Simulation summary

Crystal  Case  Method  Remark  Result
non-crystalline Al₂O₃ with 7.2 surface OH groups per square nanometer  reaction [C6H6N]* + WCl5 → Cl* + [C6H6N]WCl4 at a full inhibitor layer of aniline (bound by aniline + OH* → C6H6N* + H2O; 4.5 per nm²), surface cell area 1.11 nm²  r²SCAN+rVV10  one patch of a glass that a learned potential made; the slab has a lower form  Bader charge of the reacting Al atom at the transition state 2.58 e; Bader charge of the reacting N atom at the transition state -1.28 e; Bader charge of the reacting W atom at the transition state 2.07 e; Bader charge of the reacting Cl atom at the transition state -0.77 e
H-precovered AlN(0001)  reaction GaCl3(g) + H* → GaCl2* + HCl(g) (exchange with a surface group; the molecule's Cl atom bonds to the surface group's H atom, and the rest of the molecule stays on the surface) at a surface Al atom, 75% H coverage of the top-layer atoms, lateral cell area 1.00 nm²  r²SCAN+rVV10  -  Bader charge of the reacting Al atom at the transition state 2.38 e; Bader charge of the reacting H atom at the transition state -0.31 e; Bader charge of the reacting Ga atom at the transition state 1.23 e; Bader charge of the reacting Cl atom at the transition state -0.48 e
hydroxylated (101) surface of α-cristobalite SiO₂, 4.9 OH nm⁻², all single silanols  reaction O-AlMe(OiPr)* + H → O-Al(OiPr)* + CH4 (ligand's removal by a hydrogen atom; following O-H* + AlMe2(OiPr) → O-AlMe(OiPr)* + CH4; the grafted Al is bonded to one O and one OH of the surface), 1.63 nm² supercell  r²SCAN+rVV10  -  Bader charge of the reacting Al atom at the transition state 2.37 e; Bader charge of the reacting C atom at the transition state -0.59 e; Bader charge of the reacting H atom at the transition state -0.14 e